[rev-vdW-DF2] H₂O* on Si-terminated NbSi₂(101̄2) (remark: this method missed its lab check): adsorption energy E_ads (negative = bound) = -0.47 eV
[RPBE//rev-vdW-DF2] H₂ coadsorbed with acac on Ru(0001) (acac preadsorbed at 1.9 nm⁻²), 1.59 nm² cell, acac: acetylacetonate (remark: the same calculation in rev-vdW-DF2 missed its lab check on clean surfaces; an adsorbed state may be short-lived): adsorption energy E_ads (negative = bound) = -0.17 eV
[RPBE-D3//r2SCAN+rVV10] Cl adatom on amorphous SiO₂ with 4.1 OH/nm², θ = 0.69 nm⁻² (remark: the same calculation in r2SCAN+rVV10 missed its lab check; one small patch, and a learned potential made the glass; the surface is metastable, as it has a lower form): adsorption energy (negative if bound) = -0.47 eV, binding energy relative to ½ Cl₂ (negative = more stable than ½ Cl₂) = 0.83 eV
[r2SCAN+rVV10] BuNH2 adsorbed on Mo(110), with half a layer of O in threefold hollows (2×1), coverage 0.89 per nm², intact (remark: not checked against measurements): adsorption energy (negative if bound) = -1.60 eV
[rev-vdW-DF2] AlMe2Cl on clean Ir(111), 0.98 intact molecules per nm² (remark: the same calculation in r2SCAN+rVV10 missed its lab check; partly dissociated, with a bond stretched by over 18%; counts from the monomer, though the vapour can be largely dimers): adsorption energy (negative if bound) = -2.06 eV
[HSE06-D3//r2SCAN+rVV10] adsorbed C₂H₆ on the hydroxylated (1̄11) surface of monoclinic HfO₂, with 2.3 terminal and 2.3 bridging OH groups per nm², 0.76 intact molecules per nm² (remark: not checked against measurements): adsorption energy (negative if bound) = -0.42 eV
[HSE06-D3//r2SCAN+rVV10] HF on the 2×1 Si(100) surface, each dimer half NH₂- and half H-terminated, with the NH₂ ends all on one side of the row, 0.85 intact molecules per nm² (remark: not checked against measurements): adsorption energy (negative if bound) = -0.74 eV
[HSE06-D3//r2SCAN+rVV10] MeNH2 adsorbed on bare anatase TiO2(101), 0.86 intact molecules per nm²: adsorption energy (negative if bound) = -1.46 eV